First-principles data

According to r²SCAN+U, FeTi2O5 in No. 15 (temp. 300 K) has a median MFP of heat-carrying phonons of 29 nm, a median group velocity vg of the heat carriers of 3.7 km s⁻¹ and a median τph (heat carriers) of 5.7 ps.
At the r2SCAN meta-GGA level, NbO(PO4) in P4/n (at 300 K) shows a median MFP of heat-carrying phonons of 26 nm, a median group velocity vg of the heat carriers of 3.5 km s⁻¹ and a median τph (heat carriers) of 7.6 ps.
At the r2SCAN meta-GGA level, LiNbO3-type LiOsO3 (temp. 600 K) shows a median MFP of heat-carrying phonons of 22 nm, a median group velocity vg of the heat carriers of 3.4 km s⁻¹ and a median τph (heat carriers) of 7.1 ps.
At the r²SCAN+rVV10 level, ZnIn2Se2S2 in No. 5 (temp. 300 K) shows a median MFP of heat-carrying phonons of 94 nm, a median group velocity vg of the heat carriers of 2.0 km s⁻¹ and a median τph (heat carriers) of 40 ps.